[SCAN] rhombohedral Mn1 O8 Sr3 V1 (space group R3m): calculated band gap Eg = 1.95 eV
[WC] rhombohedral Hf3 N5 Zr2 (space group R-3m), biaxial ε∥ = -1%, (0001) plane: calculated band gap Eg = 0.00 eV
[DFT (PBE)] trigonal Mo1 N2 Nb1 (space group P-3m1), biaxial ε∥ = -2.4%, (10-10) plane: calculated band gap Eg = 0.00 eV
[AM05] Li2SnN2 (space group P-3m1), +0.5% uniaxial strain along [0001]: calculated band gap Eg = 2.09 eV